| formula | system | functional | remark | result |
|---|---|---|---|---|
| a-In–Ga–Zn–O with cation ratio In:Ga:Zn = 2:1:1 | Zn atom (bonded to 4 O; 3.28 Å from the defect) at an O vacancy holding one H (charge +1; as H on metal; the missing O was bonded to 2 In and 2 Zn; nearest metals Zn at 2.0 Å, In at 2.2 Å, In at 2.2 Å, Zn at 2.5 Å and Zn at 3.5 Å) | r2SCAN meta-GGA | such values missed their lab check; a learned potential made the glass | QCC C_Q for Zn-67 14.0 MHz; EFG asymmetry parameter η 0.47 |
| a-In–Ga–Zn–O with cation ratio In:Ga:Zn = 5:1:3 | Zn atom (bonded to 4 O; 2.77 Å from the defect) at interstitial H (charge -1; as H on metal; nearest metals In at 2.0 Å, In at 2.1 Å, In at 2.3 Å, Zn at 2.8 Å and Ga at 3.4 Å) | LAK on r2SCAN geometries | such values missed their lab check; a learned potential made the glass; usually not the lowest form at this charge | QCC C_Q for Zn-67 22.4 MHz |
| a-Ga-Zn-O (cation ratio Ga:Zn = 1:1) | Zn atom (bonded to 4 O; 3.23 Å from the defect) at an O vacancy holding one H (charge -1; as H on metal; the missing O was bonded to 2 Ga and 2 Zn; nearest metals Ga at 1.3 Å, Zn at 1.8 Å, Zn at 2.1 Å, Zn at 3.2 Å and Zn at 3.4 Å) | LAK on r2SCAN geometries | such values missed their lab check; a learned potential made the glass; metals trap two of the electrons, and in HSE06 such forms are almost never as stable as charge +1 | QCC C_Q for Zn-67 20.9 MHz |
| underdense amorphous InGaZnO$_4$ of density 4.75 g/cm³ | Zn atom (bonded to 4 O at 1.92 to 2.01 Å), pristine, quenched model 6 | r2SCAN meta-GGA | such values missed their lab check; a learned potential made the glass | QCC C_Q for Zn-67 24.4 MHz; EFG asymmetry parameter η 0.86 |
| a-In–Ga–Zn–O with cation ratio In:Ga:Zn = 1:1:4 | Zn atom (bonded to 4 O; 3.90 Å from the defect) at an O vacancy holding two H (charge 0; as two H on metals; the missing O was bonded to 2 Ga and 1 Zn; nearest metals Zn at 1.9 Å, Ga at 1.9 Å, Ga at 2.1 Å, Ga at 3.0 Å and Ga at 3.1 Å) | r2SCAN meta-GGA | such values missed their lab check; a learned potential made the glass; includes a lasting rearrangement of the glass; the sign means little, as η is near 1 | QCC C_Q for Zn-67 -9.7 MHz; EFG asymmetry parameter η 0.90 |
| amorphous In-Zn oxide (In:Zn = 1:1) | Zn atom (bonded to 4 O; 3.76 Å from the defect) at an O vacancy holding one H (charge -1; as H on metal; the missing O was bonded to 3 In and 1 Zn; nearest metals In at 1.7 Å, In at 2.3 Å, In at 2.5 Å, In at 2.5 Å and Zn at 3.5 Å) | HSE06 on r2SCAN geometries | such values missed their lab check; a learned potential made the glass; it may ionize in a larger cell; metals trap two of the electrons, and in HSE06 such forms are almost never as stable as charge +1 | QCC C_Q for Zn-67 26.0 MHz |
| a-In–Ga–Zn–O with cation ratio In:Ga:Zn = 1:3:6 | Zn atom (neighbours O at 1.90, 1.93 and 2.08 Å; H at 1.68 Å; nearest metal Ga at 3.05 Å; 1.68 Å from the defect) at an O vacancy holding one H (charge -1; as H on metal; the missing O was bonded to 2 Ga and 2 Zn; nearest metals Ga at 1.3 Å, Zn at 1.8 Å, Zn at 2.0 Å, Zn at 3.1 Å and Ga at 3.6 Å) | r2SCAN meta-GGA | such values missed their lab check; a learned potential made the glass; metals trap two of the electrons, and in HSE06 such forms are almost never as stable as charge +1; includes a lasting rearrangement of the glass | QCC C_Q for Zn-67 -17.4 MHz; EFG asymmetry parameter η 0.45 |
| a-Ga-Zn-O (cation ratio Ga:Zn = 1:2) | Zn atom (bonded to 4 O and 1 H; to 4 O without the defect; 1.72 Å from the defect) at interstitial H (charge -1; as H on metal; nearest metals Zn at 1.7 Å, Zn at 1.7 Å, Zn at 2.6 Å, Ga at 2.6 Å and Zn at 3.4 Å) | LAK on r2SCAN geometries | such values missed their lab check; a learned potential made the glass; usually not the lowest form at this charge | QCC C_Q for Zn-67 15.6 MHz |
| amorphous In-Zn oxide (In:Zn = 1:5) | Zn atom (bonded to 4 O; 3.60 Å from the defect) at an O vacancy holding one H (charge -1; as H on metal; the missing O was bonded to 4 Zn; nearest metals Zn at 1.8 Å, Zn at 1.9 Å, Zn at 2.2 Å, Zn at 2.8 Å and Zn at 3.4 Å) | LAK on r2SCAN geometries | such values missed their lab check; a learned potential made the glass; it may ionize in a larger cell; metals trap two of the electrons, and in HSE06 such forms are almost never as stable as charge +1 | QCC C_Q for Zn-67 22.0 MHz |
| a-In-Zn-O (cation ratio In:Zn = 1:2) | Zn atom (bonded to 4 O; 2.65 Å from the defect) at interstitial H (charge -1; as H on metal; nearest metals Zn at 1.6 Å, In at 1.9 Å, Zn at 2.7 Å, Zn at 2.8 Å and Zn at 2.8 Å) | r2SCAN meta-GGA | such values missed their lab check; a learned potential made the glass; the structure isn't a minimum in HSE06; usually not the lowest form at this charge | QCC C_Q for Zn-67 16.6 MHz; EFG asymmetry parameter η 0.11 |
| a-Ga-Zn-O (cation ratio Ga:Zn = 1:5) | Zn atom (bonded to 4 O; 3.86 Å from the defect) at an O vacancy holding one H (charge +1; as H on metal; the missing O was bonded to 1 Ga and 2 Zn; nearest metals Ga at 1.9 Å, Zn at 2.0 Å, Zn at 2.6 Å, Zn at 2.8 Å and Zn at 2.9 Å) | r2SCAN meta-GGA | such values missed their lab check; a learned potential made the glass; includes a lasting rearrangement of the glass | QCC C_Q for Zn-67 -20.5 MHz; EFG asymmetry parameter η 0.31 |
| amorphous In-Ga-Zn oxide (In:Ga:Zn = 4:2:3) | Zn atom (bonded to 4 O at 1.89 to 2.09 Å), defect-free, quenched sample 1 | LAK on r2SCAN geometries | such values missed their lab check; a learned potential made the glass | QCC C_Q for Zn-67 -25.4 MHz |